DFT results

According to rev-vdW-DF2 on r2SCAN+rVV10 geometries, the reaction Si-O + HF → Si-F + H-O of one molecule with one Si-O bond in amorphous phase of La$_{2}$Si$_{2}$O$_{7}$ (for one 1.61 Å bond taken as typical, with O (coordinated to 1 Si and 3 La, at 94°, 96° and 145° to the bond) displaced from the attacked Si (4-fold coordinated by O)) (remark: barely checked against measurements; a learned potential made the glass; other bonds change too; probably about 0.2 eV too low, to judge by coupled cluster on molecules; the search is unsure in glasses with a metal; includes the molecule's move from another atom, where it may react more easily; the attacked bond doesn't fully break) has an activation barrier ΔE‡ referenced to the molecule's most stable precursor state at the bond of 1.22 eV.
According to r2SCAN+rVV10, the reaction Si-H + HCl → Si-Cl + H2 of one molecule with one Si-H bond in a-Si:H supercell of composition H$_{12}$Si$_{108}$ (hydrogen atomic fraction 10%) (single 1.49 Å Si–H bond, a low-TS choice, attacked Si with r(Si–H) = 1.49 Å and r(Si–Si) = 2.34, 2.36, 2.37 Å, leaving H linked to 1 Si) (remark: barely checked against measurements; a learned potential made the glass; other bonds change too; probably about 0.2 eV too low, to judge by coupled cluster on molecules; the highest of 3 saddles; a higher saddle may lie on the way) has an activation barrier ΔE‡ referenced to the molecule's most stable precursor state at the bond of 1.23 eV.
According to r2SCAN+rVV10, the reaction C3H8(g) → CH(CH3)2* + H* (dissociative adsorption; CH(CH3)2 goes to the Al adatom and H to the N rest atom) at an adatom and the nearest rest atom (bare Al and bare N) on AlN(000$\bar{1}$)-(2×2)-Al_ad, clean surface (periodic surface cell, 1.00 nm²) (remark: this method missed its lab check on barriers) has an energy barrier measured from the adsorbed state of 1.14 eV, an E$_{TS}$ − E(separated reactants) of 0.46 eV and a reverse activation energy of 2.76 eV.
At the HSE06-D3(BJ)//r2SCAN+rVV10 with a ωB97M-V cluster correction level, the reaction N-H* + LaCp3 → N-La(C5H5)2* + CpH (first ligand exchange) on β-Si3N4(0001) with 6.0 NH2 and 6.0 NH per nm² (1.50 nm² cell) (remark: r2SCAN+rVV10 missed its lab check on barriers) shows a reaction barrier with respect to the adsorbed initial state of 1.76 eV, a barrier height measured from the separated reactants of 0.43 eV, an E$_{a}$,rev (from adsorbed products) of 0.43 eV and an overall energy barrier including desorption (largest rise from any state to a subsequent one) of 1.86 eV.
At the HSE06-D3(BJ)//r2SCAN+rVV10 level, the reaction H2O(g) → OH* + H* (dissociative adsorption; OH goes to the Ga atom and H to the As atom) at two bonded surface atoms (bare Ga and bare As) on clean (110) surface of GaAs (periodic surface cell, 1.35 nm²) (remark: r2SCAN+rVV10 missed its lab check on barriers) shows an energy barrier measured from the adsorbed state of 1.63 eV, an E$_{TS}$ − E(separated reactants) of 0.71 eV and a reverse activation energy of 0.66 eV.
At the HSE06-D3(BJ)//r2SCAN+rVV10 level, the etch step *TiF + *O + HF(g) + HF(g) → *TiF-F + *O-H + HF(g), where F is shared with Ti (HF splitting its H-F bond over TiF and O, with a second HF as the proton's relay) on fluorinated anatase TiO2(101), with 5.2 terminal F and 5.2 bridging F per nm² (at a site with one Ti that starts bonded to O at 1.86, O at 1.93, O at 1.93, O at 1.96, O at 2.00 and F at 1.98 Å, 1.16 nm² cell) (remark: not checked against measurements) shows an activation energy E$_{a}$ with respect to the adsorbed reactant state of 1.21 eV, an energy of the transition state with respect to the infinitely separated reactants of 0.63 eV, a reverse barrier height measured from the adsorbed product state of 0.21 eV and an overall energy barrier (largest increase from any state to a subsequent one, including desorption) of 1.30 eV.
At the ωB97M-V//r2SCAN+rVV10 level, the reaction O-Sb(OEt)2* + H2S → O-Sb(OEt)(SH)* + EtOH (co-reactant's ligand exchange; following O-H* + Sb(OEt)3 → O-Sb(OEt)2* + EtOH; the grafted Sb is bonded to one O of the surface) on α-cristobalite SiO2(101) with 4.9 single silanols per nm² (1.63 nm² cell) (remark: r2SCAN+rVV10 missed its lab check on barriers) shows an energy barrier measured from the adsorbed state of 0.54 eV, an E$_{TS}$ − E(separated reactants) of 0.13 eV, an activation energy of the reverse reaction starting from the adsorbed products of 0.07 eV and an overall energy barrier including desorption (largest rise from any state to a later one) of 0.54 eV.
At the rev-vdW-DF2//r2SCAN+rVV10 level, the etch step H2O2(g) → H2O (near the surface, with no covalent bond to it) + O (on the site's own Si and its neighbour Si), with the surface's Si-Si (the named bond) parted (the first reaction of H2O2 near the Si-Si chain bond of (*Si)(*SiH)Si(OH)2; once the site has reacted with 1 H2O) on (110)-oriented silicon in which every top surface atom carries one H atom (supercell cross-section 1.25 nm²) (remark: r2SCAN+rVV10 missed its lab check on barriers; another bond may react more easily) shows an activation energy E$_{a}$ with respect to the adsorbed reactant state of 0.60 eV, an energy of the transition state with respect to the infinitely separated reactants of 0.02 eV and a reverse activation energy of 5.19 eV.
According to ωB97M-V//r2SCAN+rVV10, the reaction O-H* + ZnEt2 → O-ZnEt* + C2H6 (first ligand exchange) on hydroxylated cubic bixbyite Y$_{2}$O$_{3}$(111) with 3.1 bridging OH groups per nm² (periodic surface cell, 1.94 nm²) (remark: r2SCAN+rVV10 missed its lab check on barriers) has an energy barrier measured from the adsorbed state of 1.25 eV, an E$_{TS}$ − E(separated reactants) of -0.19 eV, an activation energy of the reverse reaction starting from the adsorbed products of 1.25 eV and an overall energy barrier including desorption (largest rise from any state to a later one) of 1.25 eV.
According to ωB97M-V//r2SCAN+rVV10, the reaction NH3(g) + C2H5* → NH2* + C2H6(g) (exchange with a surface group; the molecule's H atom bonds to the surface group's C atom, and the rest of the molecule stays on the surface) at a surface Ga atom on otherwise bare GaN(10$\bar{1}$0) (N-H at a neighbouring site, 1.32 nm² periodic surface cell) (remark: not checked against measurements) has an energy barrier measured from the adsorbed state of 1.81 eV, an E$_{TS}$ − E(separated reactants) of 0.15 eV and an activation energy of the reverse reaction starting from the adsorbed products of 0.38 eV.
At the PBE0-D3(BJ) on r2SCAN+rVV10 geometries level, the reaction Si-N + HCl → Si-Cl + H-N of one molecule with one Si-N bond in amorphous Hf2Si2O5N2 (at one 1.72 Å bond picked as typical, with the attacked Si bonded to 2 O and 2 N, and the leaving N to 3 Si at angles of 109° and 128° to the bond) (remark: barely checked against measurements; a learned potential made the glass; other bonds change too; probably about 0.2 eV too low, to judge by coupled cluster on molecules; the search is unsure in glasses with a metal; includes the molecule's move from another atom, where it may react more easily; the attacked bond doesn't fully break) shows an activation barrier ΔE‡ referenced to the molecule's most stable precursor state at the bond of 0.22 eV.
According to ωB97M-V//r2SCAN+rVV10, the ligand transfer F* + HCl → Cl* + HF, which hands Cl to the added Ga atom (originally bonded to 6 F) on GaF$_{3}$(01$\bar{1}$2) surface with one added formula unit of GaF$_{3}$ (2.01 nm^2 surface supercell) (remark: r2SCAN+rVV10 missed its lab check on barriers; a barrierless path may exist; a surface atom is also pulled from its site; the saddle may be that of another motion) has an energy barrier from the adsorbed state of 0.41 eV, an E$_{TS}$ − E$_{separated}$ reactants of 0.15 eV and an E$_{a}$,rev (from the adsorbed products) of 1.43 eV.
At the r2SCAN+rVV10 level, the etch step (*Ge)GeH2F + HF(g) + H2O(g) → *GeH + GeH2F2(g) + H2O(g) (HF breaking the last Ge-Ge back bond, with H2O as the proton's relay) on (111)-oriented germanium in which every top surface atom carries one H atom (supercell cross-section 1.25 nm²) (remark: this method missed its lab check on barriers; a higher saddle may lie on the way; the saddle covers only part of the step) shows an activation energy E$_{a}$ with respect to the adsorbed reactant state of 1.57 eV, an energy of the transition state with respect to the infinitely separated reactants of 0.55 eV and a reverse barrier height measured from the adsorbed product state of 1.10 eV.
At the r2SCAN+rVV10 level, the reaction Si-C + CH3OH → Si-OCH3 + H-C of one molecule with one Si-C bond in Si$_{28}$B$_{24}$N$_{54}$C$_{8}$H$_{10}$ model of amorphous SiBCN with 8 at.% hydrogen (one bond picked for low TS energy, r = 1.82 Å, attacked Si coordination: 3 N + 1 C, leaving C coordination: 1 B + 2 Si (106°, 133° to the bond)) (remark: barely checked against measurements; the glass is a bond-switching model; other bonds change too; this glass's gap and easiest reactions may be those of defects; probably about 0.2 eV too low, to judge by coupled cluster on molecules; the attacked bond doesn't fully break) shows an activation barrier ΔE‡ referenced to the molecule's most stable precursor state at the bond of 0.71 eV.
At the HSE06-D3(BJ)//r2SCAN+rVV10 level, the etch step (*Ge)2(*SiCl)GeCl → (*Ge)2GeCl2 + *Si (Cl moving from its neighbour; once the site has reacted with 1 Cl2) on clean Si$_{0.5}$Ge$_{0.5}$(100) p(2×2) with asymmetric dimers (supercell cross-section 1.22 nm²) (remark: r2SCAN+rVV10 missed its lab check on barriers; one random arrangement of the alloy) shows an activation energy of 2.06 eV.
According to r2SCAN+rVV10, the reaction As-Se + HF → As-F + H-Se of one molecule with one As-Se bond in amorphous phase of As$_{2}$Se$_{3}$ (at the bond with the lowest TS energy found) (remark: barely checked against measurements; a learned potential made the glass; probably about 0.2 eV too low, to judge by coupled cluster on molecules) has an activation barrier ΔE‡ referenced to the molecule's most stable precursor state at the bond of 0.82 eV.
At the RPBE//r2SCAN+rVV10 level, the ligand transfer F* + HCOOH → HCOO* + HF, which hands HCOO to a top Sc atom (originally bonded to 5 F) on ScF3(100) at its fivefold site (1.62 nm² cell) (remark: r2SCAN+rVV10 missed its lab check on barriers; a lower path may exist) shows an energy barrier from the adsorbed state of 1.93 eV, an E$_{TS}$ − E$_{separated}$ reactants of 0.94 eV and an E$_{a}$,rev (from the adsorbed products) of 1.34 eV.
At the HSE06-D3(BJ)//r2SCAN+rVV10 level, the reaction O-H* + In(acac)3 → O-In(acac)2* + Hacac (first ligand exchange) on α-Al$_{2}$O$_{3}$(0001) bearing 15.3 bridging OH per nm² (hydroxylated) (slab area 1.37 nm² per cell) (remark: r2SCAN+rVV10 missed its lab check on barriers; a higher saddle may lie on the way; crowded by its periodic images) shows a reaction barrier with respect to the adsorbed initial state of 1.32 eV, a barrier height measured from the separated reactants of -0.69 eV and an E$_{a}$,rev (from adsorbed products) of 0.33 eV.
According to HSE06-D3(BJ)//r2SCAN+rVV10, the reaction CH3* + H* → CH4(g) (recombinative desorption) at two bonded surface atoms (Ga-CH3 and N-H) on otherwise clean GaAs(110) (1.35 nm² cell) (remark: r2SCAN+rVV10 missed its lab check on barriers) has an activation energy of 2.09 eV and an activation energy of the reverse reaction starting from the adsorbed products of 1.33 eV.
At the RPBE//r2SCAN+rVV10 level, the reaction O-ZnEt* + H2O → O-Zn(OH)* + C2H6 (co-reactant's ligand exchange; following O-H* + ZnEt2 → O-ZnEt* + C2H6; the grafted Zn is bonded to one O and one OH of the surface) on hydroxylated monoclinic HfO$_{2}$($\bar{1}$11) with 2.3 terminal and 2.3 bridging OH/nm² (periodic surface cell, 1.31 nm²) (remark: r2SCAN+rVV10 missed its lab check on barriers; a higher saddle may lie on the way) shows an energy barrier measured from the adsorbed state of 0.88 eV, an E$_{TS}$ − E(separated reactants) of 0.19 eV and an activation energy of the reverse reaction starting from the adsorbed products of 1.12 eV.
According to RPBE//r2SCAN+rVV10, the etch step CH3Cl(g) → CH3 (on 1 As) + Cl (on 1 In) (CH3Cl breaking its C-Cl bond) on InAs(110) (clean surface) (supercell cross-section 1.57 nm²) (remark: not checked against measurements) has an activation energy E$_{a}$ with respect to the adsorbed reactant state of 0.71 eV, an energy of the transition state with respect to the infinitely separated reactants of 0.74 eV and a reverse activation energy of 1.50 eV.
According to r2SCAN+rVV10, the reaction Zn(C2H5)2(g) + H* → ZnC2H5* + C2H6(g) (exchange with a surface group; the molecule's C atom bonds to the surface group's H atom, and the rest of the molecule stays on the surface) at a surface P atom on (2 × 2) reconstruction of H-covered In$_{0.5}$Ga$_{0.5}$P(001) (every dimer carrying one H, 1.28 nm² lateral cell) (remark: not checked against measurements; one random arrangement of the alloy) has a reaction barrier with respect to the adsorbed initial state of 0.73 eV, a barrier height measured from the separated reactants of -0.04 eV, an E$_{a}$,rev (from adsorbed products) of 1.42 eV and an overall energy barrier including desorption (largest rise from any state to a subsequent one) of 0.73 eV.
According to HSE06-D3(BJ)//r2SCAN+rVV10 with a ωB97M-V cluster correction, the etch step (*C)3Si• + PF5(g) → (*C)3SiF + PF4(g) (the dangling bond taking F from PF5) on 4H-SiC(0001) surface with each topmost Si atom terminated by one H atom (supercell cross-section 0.98 nm²) (remark: r2SCAN+rVV10 missed its lab check on barriers; on the hexagonally stacked one of this polytype's two terraces; semilocal DFT tends to lower or remove radicals' barriers) has an activation energy E$_{a}$ with respect to the adsorbed reactant state of 0.96 eV, an energy of the transition state with respect to the infinitely separated reactants of 0.73 eV, a reverse barrier height measured from the adsorbed product state of 2.18 eV and an overall energy barrier (largest increase from any state to a subsequent one, including desorption) of 0.96 eV.
According to rev-vdW-DF2//r2SCAN+rVV10, the reaction AlMe2(OiPr) → AlMe(OiPr)* + Me* (dissociative adsorption) on clean Ta(110) (periodic surface cell, 1.23 nm²) (remark: r2SCAN+rVV10 missed its lab check on barriers; a barrierless path may exist; a lower path may exist; the saddle may be that of another motion) has an energy barrier measured from the adsorbed state of 0.08 eV, an E$_{TS}$ − E(separated reactants) of -2.44 eV and a reverse activation energy of 0.67 eV.
At the r2SCAN+rVV10 level, the reaction SiH4 → SiH3* + H* (dissociative adsorption) on bare Cu(110) (1.08 nm² cell) (remark: this method missed its lab check on barriers; a barrierless path may exist) shows an energy barrier measured from the adsorbed state of 0.02 eV, an E$_{TS}$ − E(separated reactants) of -0.98 eV and a reverse activation energy of 0.19 eV.
At the rev-vdW-DF2//r2SCAN+rVV10 level, the reaction O-H* + GaBr3 → O-GaBr2* + HBr (first ligand exchange) on hydroxylated beta-Ga$_{2}$O$_{3}$ (010) surface with 5.8 terminal and 5.8 bridging OH groups per square nanometre (periodic surface cell, 1.37 nm²) (remark: r2SCAN+rVV10 missed its lab check on barriers; a lower path may exist; the saddle may be that of another motion) shows a ΔE‡ (largest minimum-to-saddle-point energy rise) of 0.85 eV, an E$_{TS}$ − E(separated reactants) of -0.70 eV and a reverse barrier relative to an intermediate state of 0.76 eV.
According to rev-vdW-DF2//r2SCAN+rVV10, the reaction H2 → H* + H* (dissociative adsorption) on clean Re(0001) (periodic surface cell, 1.05 nm²) (remark: r2SCAN+rVV10 missed its lab check on barriers) has an energy barrier measured from the adsorbed state of 0.08 eV, an E$_{TS}$ − E(separated reactants) of -0.33 eV and a reverse activation energy of 1.08 eV.
According to RPBE//r2SCAN+rVV10, the reaction O-H* + SiMe3(NMe2) → O-SiMe3* + HNMe2 (first ligand exchange) on TiN(111), with a full layer of O in the places of the next N, and H on one O in three (0.93 nm² cell) (remark: r2SCAN+rVV10 missed its lab check on barriers; a higher saddle may lie on the way; the saddle covers only a later part of the step) has a ΔE‡ (largest minimum-to-saddle-point energy rise) of 1.92 eV.
According to r2SCAN+rVV10, the etch step CH2F2(g) → CH2F (on 1 O and 1 Sr) + F (on 2 Sr), with the surface's Ti-O and Sr-O parted (CH2F2 breaking its C-F bond) on clean SrO-terminated (001) surface of tetragonal SrTiO$_{3}$ (1.21 nm^2 surface supercell) (remark: not checked against measurements) has an energy barrier from the adsorbed state of 1.87 eV, an E$_{TS}$ − E$_{separated}$ reactants of 1.32 eV and a reverse activation energy of 3.69 eV.
At the r2SCAN+rVV10 level, the etch step XeF2(g) → 2 F (each on 1 In) + Xe (near the surface, with no covalent bond to it) (XeF2 breaking its Xe-F bond) on bare InP(110) (1.47 nm² cell) (remark: not checked against measurements) shows an energy barrier from the adsorbed state of 0.08 eV, an E$_{TS}$ − E$_{separated}$ reactants of -0.62 eV and a reverse activation energy of 3.19 eV.
According to ωB97M-V//r2SCAN+rVV10, the ligand transfer F* + Hhfac → hfac* + HF, which hands hfac to a top Zn atom (originally bonded to 4 F and 1 O) on fluorinated w-ZnO(10$\bar{1}$0) (11.9 F/nm²) (1.34 nm^2 surface supercell) (remark: r2SCAN+rVV10 missed its lab check on barriers; a lower path may exist; the saddle may be that of another motion; the surface is metastable, as it has a lower form) has an energy barrier from the adsorbed state of 0.48 eV, an E$_{TS}$ − E$_{separated}$ reactants of -0.45 eV and an E$_{a}$,rev (from the adsorbed products) of 0.21 eV.